DFT results

zinc-blende AlP [F-43m] / GFN1-xTB (tight binding) / isotropic aggregate V_P: 6.976 km s⁻¹ / v_t (polycrystal): 3.964 km s⁻¹ / θ_D from elastic constants: 471.9 K [observed: Debye temperature 687 K (300 K)]
zinc-blende AlN / PET-OMat-S (machine-learned potential) / isotropic aggregate V_P: 10.58 km s⁻¹ / v_t (polycrystal): 6.264 km s⁻¹ / θ_D from elastic constants: 938.6 K [observed: AlN (P63mc): longitudinal speed of sound 10.4 km/s, transverse speed of sound 6280 m/s (ceramic), Debye temperature 988 K (300 K)]
In₃Al₃Sb₂PAs₃ [#157] / SevenNet-0 (machine-learned potential) / isotropic aggregate V_P: 4.154 km s⁻¹ / v_t (polycrystal): 2.059 km s⁻¹ / θ_D from elastic constants: 226.5 K
In3GaAlP2As3 [Cm] / PET-OMAD-S (machine-learned potential) / isotropic aggregate V_P: 4.592 km s⁻¹ / v_t (polycrystal): 2.501 km s⁻¹ / θ_D from elastic constants: 284.9 K
cubic CaRbF₃ / PBE+D3 / isotropic aggregate V_P: 5.307 km s⁻¹ / v_t (polycrystal): 3.009 km s⁻¹ / θ_D from elastic constants: 378.2 K [observed: longitudinal speed of sound 5.028 km/s (perovskite, 298 K, Hill average of measured single-crystal constants, ultrasonic pulse), transverse speed of sound 2.821 km/s (cubic perovskite, 298 K, isotropic Hill average of measured single-crystal elastic constants, ultrasonic pulse), Debye temperature 358.7 K (perovskite, 298 K, from elastic constants, Hill average of measured single-crystal constants, ultrasonic pulse)]
In₆Al₅GaP₁₀As₂ [#1] / PET-OMAD-S (machine-learned potential) / isotropic aggregate V_P: 5.341 km s⁻¹ / v_t (polycrystal): 2.887 km s⁻¹ / θ_D from elastic constants: 336.6 K
zinc-blende CdTe [F-43m] / PET-MAD-S 1.6 (machine-learned potential) / isotropic aggregate V_P: 2.946 km s⁻¹ / v_t (polycrystal): 1.272 km s⁻¹ / θ_D from elastic constants: 130.5 K [observed: longitudinal speed of sound 3.4 km/s (zincblende, 300 K), transverse speed of sound 1.7 km/s (zincblende, 300 K), Debye temperature 163 K (zinc blende, from elastic constants)]
Zr₄Co₄Bi₃Sb [#215] / GGA-PBE / isotropic aggregate V_P: 4.738 km s⁻¹ / v_t (polycrystal): 2.651 km s⁻¹ / θ_D from elastic constants: 324.9 K
MgCd₃Zn₂S₆ [#5] / GGA-PBEsol / isotropic aggregate V_P: 4.734 km s⁻¹ / v_t (polycrystal): 2.254 km s⁻¹ / θ_D from elastic constants: 267.6 K
Ga₇As₂P₂Sb₃ [#1] / GGA-PBE / isotropic aggregate V_P: 4.603 km s⁻¹ / v_t (polycrystal): 2.720 km s⁻¹ / θ_D from elastic constants: 305.8 K
rock-salt ZrC [Fm-3m] / MACE-MPA-0 (machine-learned potential) / isotropic aggregate V_P: 9.022 km s⁻¹ / v_t (polycrystal): 5.383 km s⁻¹ / θ_D from elastic constants: 750.2 K [observed: longitudinal speed of sound 8.24 km/s (298 K), Debye temperature 690 K (NaCl type, from elastic constants)]
Cu [#225] / PET-OMat-S (machine-learned potential) / isotropic aggregate V_P: 4.848 km s⁻¹ / v_t (polycrystal): 2.337 km s⁻¹ / θ_D from elastic constants: 343.8 K [observed: longitudinal speed of sound 4760 m/s (fcc), transverse speed of sound 2.26 km/s (polycrystal, 293 K), Debye temperature 345 K (calorimetric)]